DFT results

* Sc3MgRh4 [Im-3m], spin-orbit: if heavy: r2SCAN meta-GGA ρ(300 K) for 8 nm × 8 nm wire (r2SCAN, SOC-corrected where applicable) 14.3 μΩ·cm
* S6 Sn1 Ta3 [P6_3/mcm]: r2SCAN meta-GGA incompressibility 70 GPa
* Al3 Au1 Hf2(01-15) surface [R-3m]: r²SCAN+rVV10 γ_surf 2.1 J m-2
* Ga2 Ir1 [Fm-3m]: r²SCAN+rVV10, from the optical spectrum intraband plasma frequency 7.73 eV
* AlNb3O9 [Pmc21], (210) surface: r2SCAN meta-GGA ionization potential (IP) 7.2 eV
* CsSbS2 [P21/c]: r²SCAN+rVV10 lowest optical phonon frequency at Γ 34 cm⁻¹, maximum phonon frequency ω_max at Γ (with NAC) 374 cm⁻¹, average frequency ω_avg of the polar lattice vibrations 56 cm⁻¹
* Ag1 Pr1 Zn1 [Imm2]: r2SCAN meta-GGA shear modulus μ 16 GPa, elastic modulus 45 GPa
* Ag1 Al1 Cd2 S4(110) surface [Pmn2_1]: r2SCAN meta-GGA ionization potential (IP) 6.2 eV
* ErPO4 [I41/amd]: r2SCAN meta-GGA density 6.24 g/cm^3, energy above the convex hull of competing phases -183 meV atom⁻¹
* rock-salt LuTe [Fm-3m]: r2SCAN meta-GGA magnetization M 0.0 μB per atom
* Sr7Pb3N2 [Cmmm]: HSE06 hybrid DFT cutoff MFP giving half of the total lattice thermal conductivity at 300 K by the BTE with the HSE06 hybrid functional 7.8 nm, relative contribution of four-phonon processes to the scattering of heat-carrying modes at 300 K, from the Boltzmann transport equation with HSE06 9.8 %
* La2 O5 Sr2 [C2/c]: r2SCAN meta-GGA shear modulus μ 20 GPa, elastic modulus 56 GPa